Computed values

compound, space group, system, experiment, method, remark, formation enthalpy [eV per atom]
Li₄SSe, R-3m, -, -, PET-OMat-S (machine-learned potential), -, -1.31
HP3-SiS₂, -, -, SiS2 (Ibam): formation enthalpy = -250.6 kJ/mol (298 K), SevenNet-l3i5 (machine-learned potential), -, -0.64
Ga₃Se₂S, Cm, -, -, PBE+D3(BJ), -, -0.62
ScGe₂SbSe₅, P3m1, -, -, rVV10, -, -0.64
gold gallium telluride AuGaTe₂, R3m, -, -, PBEsol, -, -0.14
GeSiO₄, P2₁, -, -, PBEsol, -, -2.23
LuInScAlO₆, R3, -, -, SCAN, doubtful: it includes the strain energy of another functional's geometry, -3.19
magnesium cadmium zinc selenide MgCdZn₃Se₅, R3m, -, -, PBE+D3(BJ), doubtful: it includes the strain energy of another functional's geometry, -0.72
palladium nickel silicide PdNiSi₂, Pmc2₁, -, -, MACE-MPA-0 (machine-learned potential), -, -0.52
gallium aluminum antimonide GaAl₂Sb₃, P3m1, -, -, LAK, doubtful: it includes the strain energy of another functional's geometry, -0.26
α-PbO2-type TiO₂, -, -, TiO2 (tetragonal (γ)): formation enthalpy = -944 kJ/mol (298 K), LDA, -, -3.46
HfZrSeO₅, -, 2D sheet, -, SevenNet-0 (machine-learned potential), -, -2.27